r²SCAN+D4 predicts that OSW (11-20) in No. 160 has an IP of 4.86 eV.
r²SCAN+rVV10 predicts that FHSSi in No. 6 has a net spin moment of 0.00 μB per atom.